Calculated properties

r²SCAN gives rhombohedral BaCa2Zn2Ge2 (R-3m) a nearest-neighbour bond length d(Zn–Ge) of 2.63 Å, a nearest-neighbour bond length d(Ca–Zn) of 2.96 Å and a nearest-neighbour bond length d(Ba–Ge) of 3.56 Å.
r2SCAN+rVV10 predicts that tetragonal CsLiTe2 (I-42d) has a nearest-neighbour bond length d(Li–Te) of 2.73 Å and a nearest-neighbour bond length d(Cs–Te) of 3.81 Å.
r²SCAN predicts that orthorhombic Y3Cu2Ga9 (Immm) has a nearest-neighbour bond length d(Cu–Ga) of 2.47 Å, a dNN(Ga–Ga) of 2.53 Å and a nearest-neighbour bond length d(Y–Ga) of 3.01 Å.
r²SCAN gives rhombohedral Zr3O (R32) a nearest-neighbour bond length d(Zr–O) of 2.27 Å.
r2SCAN+rVV10 predicts that rhombohedral Ba2SrAs (R3m) has a nearest-neighbour bond length d(Ba–As) of 3.21 Å and a dNN(Sr–Sr) of 4.65 Å.
r²SCAN predicts that cubic Pr3Cu3Sb4 (I-43d) has a nearest-neighbour bond length d(Cu–Sb) of 2.72 Å and a nearest-neighbour bond length d(Pr–Cu) of 3.00 Å.
r2SCAN+U predicts that tetragonal YMg30CoO32 (P4/mmm) has a nearest-neighbour bond length d(Mg–O) of 2.01 Å, a nearest-neighbour bond length d(Y–O) of 2.19 Å and a nearest-neighbour bond length d(Co–O) of 2.22 Å.
r²SCAN gives monoclinic La3Ce2NpN6 (C2/m) a nearest-neighbour bond length d(Np–N) of 2.43 Å, a nearest-neighbour bond length d(Ce–N) of 2.52 Å and a nearest-neighbour bond length d(La–N) of 2.63 Å.